YScTa2N4O2 in Cm; r²SCAN (remark: doubtful: it includes the strain energy of another functional's geometry); formation energy referenced to the Ima2 phases of YTaN<sub>2</sub>O and ScTaN<sub>2</sub>O: 4.088 meV atom⁻¹